Simulation summary

Formula; Space group; Case; Method; Remark; ⟨dNN⟩ [Å]; Distance between the outermost atomic planes [Å]; Lattice parameter along the a axis [Å]
rhombohedral Br6FeRu; R3, no. 146; nanosheet, 1-layer-thick film; rev-vdW-DF2; doubtful; 2.503; 2.878; 6.370